Calculated properties

ωB97X-D3(BJ) run on reactant complex (RC) for the insertion reaction MoOCl₄ + SiHCl → MoO(SiHCl₂)Cl₃ in the gas phase, singlet state finished: relative entropy at 298 K and 1 bar (vs. separated reactants) = -164.7 J/(mol K), r(Mo–H) for the extra bond linking the two reactants = 1.79 Å, MBO of the extra Mo–H bond between the two reactants = 0.50, Σq_Hirshfeld (atoms of reactant 1) = -0.06 e
DFT-PBEsol run on W diffusion along the Σ9 (221)[11̄0] STGB in bcc Mo (remark: the same calculation in r2SCAN missed its lab check) finished: migration energy of the substitutional tungsten–molybdenum vacancy complex along [11̄0] = 1.64 eV, migration energy of the substitutional tungsten–molybdenum vacancy complex along [114̄] = 2.22 eV, activation energy for migration of the W interstitial or interstitialcy along [11̄0] = 0.95 eV, activation energy for migration of the W interstitial or interstitialcy along [114̄] = 2.59 eV
PBEsol on HSE06 geometries run on rutile (titania), Ag at the Ti position (AgTi), charge 0, spin 1/2, about D2h symmetry, nucleus: O with 2 Ti at 1.92 to 2.01 Å and 1 Ag at 2.01 Å, 2.01 Å from the atom with the most spin, mean of 4 alike (remark: this charge is never the stable one) finished: ¹⁷O A_iso = -10.1 MHz, electron–nuclear dipolar coupling constant T for ¹⁷O (A∥ = A_iso + 2T) = -5.97 MHz, quadrupolar coupling constant χ of oxygen-17 = -7.76 MHz, spin density integrated over the atom's Voronoi cell = 0.036 electrons
transition-state theory on RPBE with PBEsol's prefactor run on isolated Zn adatom on Pd(111) at an A step (square microfacet) (remark: the same calculation in r2SCAN+rVV10 missed its lab check on barriers; the slab's magnetism may be an artefact) finished: Γ_hop per path for step descent at 25 °C = 5.6e+07 s⁻¹, Γ_hop per path for step descent at 100 °C = 4.8e+08 s⁻¹, Γ_hop per path for step descent at 250 °C = 5.5e+09 s⁻¹, Γ_hop per path for step descent at 400 °C = 2.1e+10 s⁻¹
ωB97M-V//ωB97X-D3(BJ) run on the gas-phase dissociative ionization e⁻ + W(NtBu)2(NMe2) → W(NtBu)2 + NMe2⁺ (rearranged) + 2 e⁻ (remark: not checked against measurements; spin-contaminated) finished: minimum energy thermochemically required for the reaction at 0 K = 9.68 eV
PBE0-D3(BJ)//ωB97X-D3(BJ) run on the gas-phase protolysis W(CH3O)F5 + CH3OH → W(CH3O)2F4 + HF (remark: the same calculation in ωB97M-V missed its lab check on transition metals' reaction enthalpies) finished: enthalpy of reaction at 298 K = -8.2 kJ/mol
r2SCAN+rVV10 run on fluorinated α-Al₂O₃(0001) with 10.2 F/nm², ligand transfer F* + Si(CH3)3(NMe2) → NMe2* + SiF(CH3)3, which hands NMe2 to a top Al atom (originally bonded to 2 O and 2 F), 1.37 nm² surface cell (remark: the starting site has a lower form) finished: N-Al separation at the saddle point (bond formed in the reaction) = 1.84 Å, Si-F separation at the saddle point (bond formed in the reaction) = 1.80 Å, interatomic Si-N distance in the activated complex (bond cleaved by the reaction) = 2.50 Å, interatomic F-Al distance in the activated complex (bond cleaved by the reaction) = 1.85 Å, ν_imag of the transition state (lower bound) = 118 cm⁻¹
HSE06 on r2SCAN geometries run on amorphous In-Ga-Zn oxide (In:Ga:Zn = 1:2:1), H atom (neighbours Zn at 1.60 Å (which has 3 O), Zn at 1.77 Å (3 O); nearest O at 2.62 and 2.81 Å) at interstitial H (charge -1; as H on metal; nearest metals Zn at 1.6 Å, Zn at 1.8 Å, Zn at 2.9 Å, In at 3.3 Å and Ga at 3.5 Å) (remark: such values missed their lab check, which had only other elements; a learned potential made the glass; usually not the lowest form at this charge; includes a lasting rearrangement of the glass) finished: ²H QCC (C_Q) = 0.076 MHz, EFG asymmetry parameter η = 0.21
HSE06 at r2SCAN's lattice run on cubic boron nitride, pair made of a N vacancy and the H interstitial (V_N–Hᵢ), charge +2, C3v symmetry, local vibrational mode: the only one (remark: the H fills the vacancy; may lie within the host's longitudinal optical band) finished: vibrational wavenumber in the harmonic approximation using a cell with 96 sites and a single k point = 1380 cm⁻¹
RPBE on r2SCAN+rVV10 geometries run on short-circuited NbN(111)/HfO₂(001)/NbN(111) capacitor with a polar Pca2_1 film and N-terminated electrodes, 8-cation-layer film, NaCl-type NbN coherently strained to it, single domain, atomically abrupt interfaces, cubic fluorite as the polarization reference (remark: not checked against measurements; an electrode reconstructed) finished: out-of-plane electric field in the film (negative when opposite to the polarization) = 7.9 MV/cm
one-shot HSE06 on r2SCAN+rVV10 orbitals and geometries run on freestanding ZrO₂ membrane with (1̄11) faces and 6 cation layers, derived from the monoclinic P21/c polymorph, with 2 H2O taken up on each face, doped with 1 La for Zr and 1 interstitial H per 44 Å² cell, dopants in the second cation layer (remark: not checked against measurements) finished: dopant formation energy with H₂O and hexagonal La₂O₃ as sources and monoclinic ZrO₂ as sink = 0.751 eV per La
rev-vdW-DF2 run on NbF₅ adsorbed on H-precovered (9.8 nm⁻²) Si-terminated NbSi₂(101̄2), surface cell area 1.53 nm² (remark: this method missed its lab check on clean surfaces; it may split as it lands; a ligand has nearly left the adsorbed molecule; it binds differently on the clean surface) finished: adsorption energy penalty vs. the clean surface (positive = weaker binding) = 0.17 eV
DFT (LDA) run on parallel bilayer of MoSi₂N₄ sliding from AbBcBbA BcCaCcB to AbBcBbA CaAbAaC stacking, +2% equibiaxial strain, bottom-up stacking notation, uppercase anions (remark: not checked against measurements) finished: γDW (shear, Frenkel-Kontorova) = 1.531 eV/nm, Frenkel-Kontorova tensile soliton energy = 2.529 eV/nm, tensile domain wall width (Frenkel-Kontorova model) = 11.73 nm
harmonic transition-state theory on r2SCAN+rVV10//rev-vdW-DF2 run on the reaction CH3CH(CH3)OH* → CH3CH(CH2)OH* + H* on Ir(111) precovered with 2.5 Me-amd per nm², 1.61 nm² cell, Me-amd: N,N'-dimethylacetamidinate (remark: the same calculation in rev-vdW-DF2 missed its lab check on clean surfaces' barriers; any barrier to entering the layer is left out; may be too fast, as any rise to the separated fragments isn't counted) finished: log10 of the reactive sticking coefficient at 300 °C, neglecting site blocking by the layer = -4.4
PBE0-D3(BJ)/SMD//B3LYP-D4 run on cleavage by aqueous H₃PO₄ of the Ge–N bond in a GeF₃-NH₂ cluster modeling the oxidized surface of germanium nitride, extra explicit waters: 3, etchant: 1 M, mechanism: associative (remark: this method missed its lab check; the change with temperature is unreliable) finished: log10 of the per-bond transition state theory rate in s⁻¹ at 80 °C in 1 M etchant = -0.4, log10 of the per-bond transition state theory rate in s⁻¹ at 160 °C in 1 M etchant = 2.1
HSE06 ΔSCF on r2SCAN+rVV10 geometries run on silanol-terminated SiO₂ (α-cristobalite, (101) face) with 4.9 single ≡Si–OH sites per nm², Cl atom (in ClCrO2; bonded to Cr) of the adsorbed product of the step O-H* + CrO2Cl2 → O-CrO2Cl* + HCl, coverage 0.61 × 10¹⁴ cm⁻² (remark: its lab check passed, but had no case like this; the product may have lower forms; less sure, as electrons probably drifted into a level that the hole pulls down) finished: Cl 2p3/2 binding energy (referenced to the vacuum level of the adsorbate-free surface, calibrated to one measured line) = 205.94 eV
rev-vdW-DF2 run on CoCl2 adsorbed on Si-terminated CoSi2(111) precovered with 5.4 CH3 per nm², 1.12 nm² cell (remark: the surface itself rearranges; the layer rearranges into a lower form than its reference) finished: net charge of the adsorbed species by Bader analysis = -1.29 e, Δφ on adsorption = 0.31 eV, highest harmonic wavenumber of the adsorbate = 275 cm⁻¹
DFT-r2SCAN run on amorphous In-Zn oxide (In:Zn = 1:2), Zn atom (bonded to 4 O; 2.77 Å from the defect) at an O vacancy (charge +2; the missing O was bonded to 3 Zn; nearest metals Zn at 2.1 Å, Zn at 2.2 Å, Zn at 2.8 Å, Zn at 2.8 Å and Zn at 3.2 Å) (remark: such values missed their lab check; a learned potential made the glass) finished: ⁶⁷Zn NMR quadrupolar coupling parameter C_Q = 28.5 MHz, EFG asymmetry parameter η = 0.69
DFT-r2SCAN run on interstitial O in amorphous In-Ga-Zn oxide (In:Ga:Zn = 4:2:3), charge -2, as an oxide ion, with O bonded to Zn at 2.02 Å, Zn at 2.03 Å, In at 2.22 Å, In at 2.26 Å (remark: a learned potential made the glass) finished: highest harmonic vibrational frequency of the defect atoms (host fixed) = 478 cm⁻¹, net atomic charge of that O from Bader analysis = -1.28 e
DFT-r2SCAN run on fluorinated monoclinic HfO₂(1̄11) with 18.3 × 10¹⁴ F atoms/cm², recoil ejection of F from the surface, fluorine at the very top of the slab, attached through 1 F–Hf bond, recoiling perpendicularly outward, 0 K, 1.31 nm² cell finished: fluorine–hafnium bond length to the surface before the kick = 1.88 Å, Bader partial charge on the recoil fluorine atom before it is kicked = -0.64 e, pre-recoil average Bader net charge of the hafnium atoms bonded to it = 2.73 e
one-shot HSE06 on r2SCAN+rVV10 orbitals and geometries run on a free-standing (100) film of 6 cation layers cut from antipolar orthorhombic (Pbca) Hf0.5Zr0.5O2, indexed on a 10.0 × 5.2 × 5.1 Å cell, Hf and Zr in alternate planes, with 1 × (O replaced by 2 Cl) on each face per 27 Å² cell (remark: not checked against measurements) finished: specific surface energy (mean of both faces, relative to the crystal and free HCl and H2O at 0 K) = 1.05 J/m2, E − E_ref (ref.: bulk monoclinic P21/c with isolated HCl and H₂O at 0 K) = 343.8 meV per cation, relative energy of the parent bulk polymorph, referenced to bulk monoclinic P21/c = 54.8 meV per cation
r2SCAN ΔSCF on r2SCAN+rVV10 geometries run on wurtzite ZnO(101̄0) face after fluorination to 11.9 F atoms per nm², Xe atom (in FXe; bonded to F, and to O of the surface) of reacted XeF2 (split into FXe (on O) and F (on Zn)), coverage 0.75 × 10¹⁴ cm⁻² (remark: not checked against measurements; the surface is metastable, as it has a lower form; other products may be lower) finished: initial-state part of BE(Xe 3d5/2) − BE(3d5/2 of Xe bonded to 2 F in XeF₂ gas) = 0.59 eV
RPBE//r2SCAN+rVV10 run on otherwise unpassivated Ge(001)-(2×1), reaction NH2* → NH* + H* (decomposition of an adsorbed fragment; the group's H moves to a surface Ge atom that is two bonds from its site, and its N atom bonds to a surface Ge atom that is bonded to its site) at neighbouring atoms of two dimers in one row (Ge-NH2 and Ge-H), 2.56 nm² surface cell (remark: not checked against measurements) finished: energy of reaction to the product, lowest-energy site found = 0.49 eV
r2SCAN with HSE06 band edges run on Pb2ZrTiO6 (R3m), vanadium (V, which isn't a vacancy) on Ti's site (remark: less sure for a partly filled d or f shell; the host's gap is unsure; this method missed its lab check) finished: donor level (1+/0) above Ev = 1.99 eV, donor level (1+/0) below Ec = 1.89 eV, acceptor level (0/1−) above Ev = 2.51 eV, acceptor level (0/1−) below Ec = 1.37 eV, double acceptor level (1−/2−) above Ev = 3.26 eV, double acceptor level (1−/2−) below Ec = 0.62 eV
DFT-PBEsol run on O substituting for N at the Σ7 (21-30) twin boundary in WC-type TaN, area per solute atom of 0.90 nm² (remark: not checked against measurements; the cut leaves faces that lie above the crystal's plain ones) finished: change in ideal work of separation per segregant atom, Rice-Wang thermodynamic model, segregant remaining at its as-fractured site (negative if embrittling) = 0.45 eV
r2SCAN+rVV10 with PBEsol's Born charges and ε∞ run on Ca/Hf co-doped BaTiO₃ perovskite (2 Ca replacing Ba and 2 Hf replacing Ti per 8 f.u.), one special quasirandom structure, relaxed to σ = 0, space group Cm, pseudocubic a ≤ b ≤ c, single-domain, T = 0 K, constant strain (remark: this method missed its lab check; the field probably drives it into or near another form; the cell is polar, so this may be a frozen ferroelectric's response) finished: effective dielectric constant along the b axis over a ±1 MV/cm field range = 146, induced polarisation along the b axis at 1 MV/cm, in the stiffer sense = 4.53 μC/cm2, energy storage density at 1 MV/cm along b, in the stiffer direction = 2.16 J/cm³, change in polarization on applying 1 MV/cm along the softer of the ±b directions = 21.09 μC/cm2, charged energy density for a b-axis field of 1 MV/cm with the dielectrically softer polarity = 11.59 J/cm³
ωB97M-V/C-PCM//B3LYP-D4 run on Cd(OH)(H₂O)₂–SH + H2O (aqueous Cd–S cleavage, CdS cluster model), 3 extra explicit H2O, pure water, hydrolysis reaction (remark: this method missed its lab check; includes the metal's uptake of water; the metal may hold too few waters) finished: ΔG of the reactant complex vs. separated reactants (25 °C) = -20.0 kJ/mol, transition-state Gibbs energy with respect to the separated reactants (Cd–S scission, 25 °C) = 46.5 kJ/mol, relative free energy of the product complex (PC) at 25 °C, with the sum of the isolated reactants set to zero = 46.5 kJ/mol
r2SCAN ΔSCF on r2SCAN+rVV10 geometries run on pristine Si₀.₅Ge₀.₅(100) with buckled dimers in a p(2×2) arrangement, surface Si atom (bonded to 3 Ge, and to O of the adsorbate; 0.5 Å below the adsorbate-free surface's top heavy atom) beside intact adsorbed MoO2Cl2, coverage 0.82 × 10¹⁴ cm⁻² (remark: its lab check passed, but had no case like this; one random arrangement of the alloy; at best metastable, as a reacted form is lower) finished: Si 2p3/2 binding energy (referenced to the vacuum level of the adsorbate-free surface, calibrated to one measured line) = 104.95 eV, Si 2p3/2 chemical shift referenced to the substrate's own Si 2p3/2 line = 0.74 eV, initial-state Si 2p3/2 chemical shift referenced to the substrate signal = 0.66 eV, final-state (screening) contribution to the Si 2p3/2 binding energy shift from the substrate line = 0.08 eV
rev-vdW-DF2 run on CH₂CHCH₂/TiN(100) with mixed N/Ti termination (remark: this method missed its lab check) finished: formation energy ΔEf with respect to gaseous CH₄ and H₂ = 2.48 eV
RPBE//rev-vdW-DF2 run on the reaction Rh(EtCp)(chd)* → Rh(chd)* + (EtCp)* on Rh(111) precovered with 10.2 H per nm², 1.57 nm² cell, chd: 1,3-cyclohexadiene (remark: the clean surface's value is doubtful; DFT didn't follow the whole path; the saddle is mainly another motion than the bond's breaking) finished: transition-state energy relative to that on the clean surface, both referenced to the gas phase = 0.48 eV
HSE06 on r2SCAN+rVV10 geometries run on polar orthorhombic (Pca21) HfO2 with Gd on 12.5% of the cation sites and compensating vacancies on 3.12% of the O sites, clamped to the polar phase's (001) plane at -2% biaxial strain, in its own lowest orientation, one quasi-random Hf28Gd4O62 cell (remark: not checked against measurements; 4f levels left out) finished: offset of the highest occupied level from that of the polar Pca2_1 film, aligned at the anions = -0.11 eV, E_CBM − E_CBM(polar Pca21 film), aligned at the anions = -0.18 eV
DFT-r2SCAN run on amorphous In-Ga-Zn oxide (In:Ga:Zn = 4:1:1), O atom (bonded to 3 In; 3.98 Å from the defect) at interstitial H (charge -1; as a hydroxyl; nearest metals Zn at 2.4 Å, In at 2.5 Å, Zn at 2.7 Å, In at 2.8 Å and In at 3.0 Å) (remark: such values missed their lab check; a learned potential made the glass; it may ionize in a larger cell; metals trap two of the electrons, and in HSE06 such forms are almost never as stable as charge +1) finished: ¹⁷O quadrupolar coupling constant C_Q = 5.17 MHz, EFG asymmetry parameter η = 0.69